First-principles data

Tl2TiI2Br4 in I4/mmm, #139
functional: r2SCAN+rVV10
electron density-of-states effective mass: 4.2 mₑ
electron effective density of states (Nc) at 300 K: 2.1e+20 per cm³
CB1–CB2 separation: 0.00 eV
hole effective mass: 0.77 mₑ
m_h* (DOS): 1.2 mₑ
hole effective density of states (Nv) at 300 K: 3.3e+19 per cm³

La7Br12Cl in R-3, #148
functional: r2SCAN+rVV10
electron density-of-states effective mass: 4.7 mₑ
electron effective density of states (Nc) at 300 K: 2.6e+20 per cm³
CB1–CB2 separation: 0.00 eV
hole effective mass: 0.40 mₑ
m_h* (DOS): 3.7 mₑ
hole effective density of states (Nv) at 300 K: 1.8e+20 per cm³